Calculated properties

Crystal	Space group	System	Functional	Remark	E_form [eV]
Sc4IrCu2Zn	R-3m	neutral Sc vacancy (8-fold site), 32-atom cell, from the pure elements	BEEF-vdW	doubtful: it includes the strain energy of another functional's geometry	2.35
BeHg3Te4	P-43m	neutral Be vacancy, 32-atom cell, from the pure elements	r2SCAN	doubtful	1.47